| formula | symmetry | system | theory | remark | ΔH<sub>f</sub> (E<sub>F</sub> = E<sub>VBM</sub> + E<sub>g</sub>/2) [eV] |
|---|---|---|---|---|---|
| RbTmO<sub>2</sub> | R-3m, No. 166 | Cl substitutional on O, in the growth that favours it most | r2SCAN with HSE06 band edges | further charges may be stable | 1.85 |
| BaZnPF | P4/nmm, No. 129 | Li substitutional on Zn, in the growth that favours it most | r2SCAN with HSE06 band edges | - | -0.10 |
| orthorhombic ZnGeN<sub>2</sub> | - | Al substitutional on Ge, in equilibrium with the phases into which the crystal would decompose | r2SCAN with HSE06 band edges | further charges may be stable | 1.01 |
| ordered In<sub>0.5</sub>Al<sub>0.5</sub>N | Pna2<sub>1</sub>, No. 33 | In on the Al site, in equilibrium with the phases into which the crystal would decompose | r2SCAN with HSE06 band edges | - | 0.46 |
| Cu<sub>2</sub>ZnSiS<sub>4</sub> | Pmn2<sub>1</sub>, No. 31 | Mn substitutional on Zn, in the growth that favours it most | r2SCAN with HSE06 band edges | - | -0.01 |
| ZnGa<sub>2</sub>O<sub>4</sub> | Imma, No. 74 | Mg substitutional on Ga, site 4a at 0 0 0, in the growth that favours it most | r2SCAN with HSE06 band edges | further charges may be stable | 0.85 |
| Pr<sub>5</sub>Si<sub>2</sub>O<sub>8</sub>(SeO<sub>3</sub>)<sub>3</sub>F | P-1, No. 2 | O on the F site, in the growth that favours it most | r2SCAN with HSE06 band edges | - | -0.32 |
| CaGeSiO<sub>5</sub> | C2/c, No. 15 | Si on the Ge site, in the growth that favours it most | r2SCAN with HSE06 band edges | - | 0.59 |
| CuNbO<sub>3</sub> | C2/m, No. 12 | interstitial O, in the growth that favours it most | r2SCAN with HSE06 band edges | - | 1.05 |
| Ba<sub>2</sub>Nb<sub>2</sub>O<sub>7</sub> | Cmc2<sub>1</sub>, No. 36 | vanadium substitutional on Nb, site 4a at 0 0.34 0.45, in the growth that favours it most | r2SCAN with HSE06 band edges | - | 0.99 |
| Sr4Zr3TiO12 | P-1 | Al on Zr's site, site 1b at 0 0 0.5, in the growth that favours it most | r2SCAN with HSE06 band edges | further charges may be stable | 0.27 |
| orthorhombic BiTaO<sub>4</sub> | - | W substitutional on Ta, in the growth that favours it most | r2SCAN with HSE06 band edges | further charges may be stable | -0.67 |